Simulation summary

Q: What does r2SCAN give for BaSr3Zn (C2/m)?
A: The plasma frequency is 1.53 eV, the rms Fermi velocity ⟨v_F²⟩^(1/2) is 2.62 ×10⁵ m/s, the ρλ is 60.5 ×10⁻¹⁶ Ω m², the ħω_p,min is 1.26 eV, the largest principal value of ωp is 1.73 eV and the ρλ along the most favorable axis is 47.2 ×10⁻¹⁶ Ω m².

Task: estimate the r2SCAN result for Zn5Sc4Ca (P4/mmm).
Answer: plasma frequency 3.88 eV, rms Fermi velocity ⟨v_F²⟩^(1/2) 3.99 ×10⁵ m/s, ρλ 14.0 ×10⁻¹⁶ Ω m², ħω_p,min 2.68 eV, largest principal value of ωp 4.36 eV and ρλ along the most favorable axis 11.5 ×10⁻¹⁶ Ω m²

Task: estimate the r2SCAN result for Ta2Cr3Cu (P63/mmc).
Answer: plasma frequency 3.52 eV, rms Fermi velocity ⟨v_F²⟩^(1/2) 2.63 ×10⁵ m/s, ρλ 11.4 ×10⁻¹⁶ Ω m², ħω_p,min 3.48 eV, largest principal value of ωp 3.54 eV and ρλ along the most favorable axis 11.2 ×10⁻¹⁶ Ω m²

Task: estimate the r2SCAN result for CrTmB4 (Pbam).
Answer: plasma frequency 0.69 eV, rms Fermi velocity ⟨v_F²⟩^(1/2) 2.31 ×10⁵ m/s, ρλ 250 ×10⁻¹⁶ Ω m², ħω_p,min 0.59 eV, largest principal value of ωp 0.76 eV and ρλ along the most favorable axis 199 ×10⁻¹⁶ Ω m²

Q: What does r2SCAN give for Pd8Zn3P2 (Cmmm)?
A: The plasma frequency is 4.07 eV, the rms Fermi velocity ⟨v_F²⟩^(1/2) is 6.49 ×10⁵ m/s, the ρλ is 21.2 ×10⁻¹⁶ Ω m², the ħω_p,min is 3.69 eV, the largest principal value of ωp is 4.41 eV and the ρλ along the most favorable axis is 19.2 ×10⁻¹⁶ Ω m².

Q: What does r2SCAN give for TaPt4Zn3 (P4/mmm)?
A: The plasma frequency is 5.84 eV, the rms Fermi velocity ⟨v_F²⟩^(1/2) is 8.23 ×10⁵ m/s, the ρλ is 12.4 ×10⁻¹⁶ Ω m², the ħω_p,min is 5.70 eV, the largest principal value of ωp is 6.10 eV and the ρλ along the most favorable axis is 12.2 ×10⁻¹⁶ Ω m².

Task: estimate the r2SCAN result for AuPdGe2 (P-3m1).
Answer: plasma frequency 6.76 eV, rms Fermi velocity ⟨v_F²⟩^(1/2) 10.4 ×10⁵ m/s, ρλ 11.6 ×10⁻¹⁶ Ω m², ħω_p,min 6.21 eV, largest principal value of ωp 7.02 eV and ρλ along the most favorable axis 10.8 ×10⁻¹⁶ Ω m²

Q: What does r2SCAN give for BaPd2Ge3 (Cmcm)?
A: The plasma frequency is 3.30 eV, the rms Fermi velocity ⟨v_F²⟩^(1/2) is 4.09 ×10⁵ m/s, the ρλ is 19.7 ×10⁻¹⁶ Ω m², the ħω_p,min is 3.09 eV, the largest principal value of ωp is 3.41 eV and the ρλ along the most favorable axis is 18.8 ×10⁻¹⁶ Ω m².

Q: What does r2SCAN give for Ru2P (Pnma)?
A: The plasma frequency is 2.24 eV, the rms Fermi velocity ⟨v_F²⟩^(1/2) is 1.98 ×10⁵ m/s, the ρλ is 21.1 ×10⁻¹⁶ Ω m², the ħω_p,min is 1.98 eV, the largest principal value of ωp is 2.52 eV and the ρλ along the most favorable axis is 18.1 ×10⁻¹⁶ Ω m².

Task: estimate the r2SCAN result for La4AuIn (P21/m).
Answer: plasma frequency 2.05 eV, rms Fermi velocity ⟨v_F²⟩^(1/2) 2.24 ×10⁵ m/s, ρλ 28.3 ×10⁻¹⁶ Ω m², ħω_p,min 1.96 eV, largest principal value of ωp 2.10 eV and ρλ along the most favorable axis 26.4 ×10⁻¹⁶ Ω m²

Q: What does r2SCAN give for CuSn (Cmcm)?
A: The plasma frequency is 8.24 eV, the rms Fermi velocity ⟨v_F²⟩^(1/2) is 12.5 ×10⁵ m/s, the ρλ is 9.39 ×10⁻¹⁶ Ω m², the ħω_p,min is 7.37 eV, the largest principal value of ωp is 8.99 eV and the ρλ along the most favorable axis is 8.00 ×10⁻¹⁶ Ω m².

Q: What does r2SCAN give for GaNi3V2 (Cmmm)?
A: The plasma frequency is 3.85 eV, the rms Fermi velocity ⟨v_F²⟩^(1/2) is 3.34 ×10⁵ m/s, the ρλ is 12.0 ×10⁻¹⁶ Ω m², the ħω_p,min is 2.73 eV, the largest principal value of ωp is 5.15 eV and the ρλ along the most favorable axis is 7.35 ×10⁻¹⁶ Ω m².

Task: estimate the r2SCAN result for Ni2NbTi (P4/mmm).
Answer: plasma frequency 5.23 eV, rms Fermi velocity ⟨v_F²⟩^(1/2) 4.27 ×10⁵ m/s, ρλ 8.23 ×10⁻¹⁶ Ω m², ħω_p,min 3.43 eV, largest principal value of ωp 5.92 eV and ρλ along the most favorable axis 6.31 ×10⁻¹⁶ Ω m²

Task: estimate the r2SCAN result for Pt6Rh2Ru (C2/m).
Answer: plasma frequency 4.60 eV, rms Fermi velocity ⟨v_F²⟩^(1/2) 2.90 ×10⁵ m/s, ρλ 7.65 ×10⁻¹⁶ Ω m², ħω_p,min 4.10 eV, largest principal value of ωp 5.14 eV and ρλ along the most favorable axis 6.45 ×10⁻¹⁶ Ω m²

Task: estimate the r2SCAN result for ZnAu2Ca5 (I4/mcm).
Answer: plasma frequency 3.12 eV, rms Fermi velocity ⟨v_F²⟩^(1/2) 4.01 ×10⁵ m/s, ρλ 21.4 ×10⁻¹⁶ Ω m², ħω_p,min 2.92 eV, largest principal value of ωp 3.22 eV and ρλ along the most favorable axis 20.2 ×10⁻¹⁶ Ω m²

Task: estimate the r2SCAN result for ScPd2Ag (P4/mmm).
Answer: plasma frequency 2.63 eV, rms Fermi velocity ⟨v_F²⟩^(1/2) 4.77 ×10⁵ m/s, ρλ 43.2 ×10⁻¹⁶ Ω m², ħω_p,min 2.39 eV, largest principal value of ωp 2.75 eV and ρλ along the most favorable axis 41.1 ×10⁻¹⁶ Ω m²

Q: What does r2SCAN give for SnPtSr (Pnma)?
A: The plasma frequency is 3.41 eV, the rms Fermi velocity ⟨v_F²⟩^(1/2) is 5.38 ×10⁵ m/s, the ρλ is 24.0 ×10⁻¹⁶ Ω m², the ħω_p,min is 2.84 eV, the largest principal value of ωp is 3.85 eV and the ρλ along the most favorable axis is 19.7 ×10⁻¹⁶ Ω m².

Task: estimate the r2SCAN result for Ca2PtZn5 (Cmcm).
Answer: plasma frequency 4.23 eV, rms Fermi velocity ⟨v_F²⟩^(1/2) 5.46 ×10⁵ m/s, ρλ 16.3 ×10⁻¹⁶ Ω m², ħω_p,min 3.79 eV, largest principal value of ωp 4.61 eV and ρλ along the most favorable axis 13.6 ×10⁻¹⁶ Ω m²

Task: estimate the r2SCAN result for Ga4Ir2ScY (Amm2).
Answer: plasma frequency 4.66 eV, rms Fermi velocity ⟨v_F²⟩^(1/2) 5.06 ×10⁵ m/s, ρλ 12.3 ×10⁻¹⁶ Ω m², ħω_p,min 4.27 eV, largest principal value of ωp 5.35 eV and ρλ along the most favorable axis 9.74 ×10⁻¹⁶ Ω m²

Task: estimate the r2SCAN result for Hf4CuIn (P4/mmm).
Answer: plasma frequency 3.50 eV, rms Fermi velocity ⟨v_F²⟩^(1/2) 3.86 ×10⁵ m/s, ρλ 17.6 ×10⁻¹⁶ Ω m², ħω_p,min 2.68 eV, largest principal value of ωp 3.85 eV and ρλ along the most favorable axis 14.8 ×10⁻¹⁶ Ω m²

Task: estimate the r2SCAN+rVV10 result for La4GeS3 (I4/mmm).
Answer: plasma frequency 3.73 eV, rms Fermi velocity ⟨v_F²⟩^(1/2) 6.13 ×10⁵ m/s, ρλ 22.4 ×10⁻¹⁶ Ω m², ħω_p,min 3.45 eV, largest principal value of ωp 3.87 eV and ρλ along the most favorable axis 21.1 ×10⁻¹⁶ Ω m²

Q: What does r2SCAN+rVV10 give for Ta5Te8 (C2/m)?
A: The plasma frequency is 1.65 eV, the rms Fermi velocity ⟨v_F²⟩^(1/2) is 2.61 ×10⁵ m/s, the ρλ is 53.8 ×10⁻¹⁶ Ω m², the ħω_p,min is 1.16 eV, the largest principal value of ωp is 2.31 eV and the ρλ along the most favorable axis is 30.3 ×10⁻¹⁶ Ω m².

Q: What does r2SCAN+rVV10 give for InPd2F8 (C2/m)?
A: The plasma frequency is 1.84 eV, the rms Fermi velocity ⟨v_F²⟩^(1/2) is 4.01 ×10⁵ m/s, the ρλ is 58.2 ×10⁻¹⁶ Ω m², the ħω_p,min is 0.07 eV, the largest principal value of ωp is 3.17 eV and the ρλ along the most favorable axis is 19.5 ×10⁻¹⁶ Ω m².

Q: What does r2SCAN give for ZnPt14Nb (P4/mmm)?
A: The plasma frequency is 4.45 eV, the rms Fermi velocity ⟨v_F²⟩^(1/2) is 3.24 ×10⁵ m/s, the ρλ is 9.37 ×10⁻¹⁶ Ω m², the ħω_p,min is 3.90 eV, the largest principal value of ωp is 4.70 eV and the ρλ along the most favorable axis is 8.90 ×10⁻¹⁶ Ω m².

Q: What does r2SCAN give for NiPdGe (P-62m)?
A: The plasma frequency is 4.02 eV, the rms Fermi velocity ⟨v_F²⟩^(1/2) is 5.61 ×10⁵ m/s, the ρλ is 17.5 ×10⁻¹⁶ Ω m², the ħω_p,min is 3.84 eV, the largest principal value of ωp is 4.34 eV and the ρλ along the most favorable axis is 14.7 ×10⁻¹⁶ Ω m².

Task: estimate the r2SCAN result for Rh3CaC (Pm-3m).
Answer: plasma frequency 4.15 eV, rms Fermi velocity ⟨v_F²⟩^(1/2) 3.56 ×10⁵ m/s, ρλ 11.6 ×10⁻¹⁶ Ω m² and spin polarization P of the electric current -17 %

Q: What does r2SCAN give for Al5PtRhCa (Imm2)?
A: The plasma frequency is 4.69 eV, the rms Fermi velocity ⟨v_F²⟩^(1/2) is 6.09 ×10⁵ m/s, the ρλ is 14.5 ×10⁻¹⁶ Ω m², the ħω_p,min is 3.90 eV, the largest principal value of ωp is 5.63 eV and the ρλ along the most favorable axis is 10.4 ×10⁻¹⁶ Ω m².

Task: estimate the r2SCAN result for CoSc3 (Cmcm).
Answer: plasma frequency 1.72 eV, rms Fermi velocity ⟨v_F²⟩^(1/2) 1.78 ×10⁵ m/s, ρλ 33.4 ×10⁻¹⁶ Ω m², ħω_p,min 1.39 eV, largest principal value of ωp 1.99 eV and ρλ along the most favorable axis 26.6 ×10⁻¹⁶ Ω m²

Task: estimate the r2SCAN result for Ni4B3 (Pnma).
Answer: plasma frequency 2.79 eV, rms Fermi velocity ⟨v_F²⟩^(1/2) 2.46 ×10⁵ m/s, ρλ 17.5 ×10⁻¹⁶ Ω m², ħω_p,min 2.34 eV, largest principal value of ωp 3.22 eV and ρλ along the most favorable axis 13.8 ×10⁻¹⁶ Ω m²

Task: estimate the r2SCAN result for CeAg2In (Fm-3m).
Answer: plasma frequency 3.63 eV, rms Fermi velocity ⟨v_F²⟩^(1/2) 5.14 ×10⁵ m/s and ρλ 20.2 ×10⁻¹⁶ Ω m²

Task: estimate the r2SCAN result for Ba2Co2Ge2C (P-1).
Answer: plasma frequency 2.82 eV, rms Fermi velocity ⟨v_F²⟩^(1/2) 3.75 ×10⁵ m/s, ρλ 24.6 ×10⁻¹⁶ Ω m², ħω_p,min 1.62 eV, largest principal value of ωp 3.78 eV and ρλ along the most favorable axis 14.5 ×10⁻¹⁶ Ω m²

Task: estimate the r2SCAN result for InTa2Ti2 (I4/mmm).
Answer: plasma frequency 4.46 eV, rms Fermi velocity ⟨v_F²⟩^(1/2) 3.92 ×10⁵ m/s, ρλ 10.1 ×10⁻¹⁶ Ω m², ħω_p,min 1.86 eV, largest principal value of ωp 5.30 eV and ρλ along the most favorable axis 7.23 ×10⁻¹⁶ Ω m²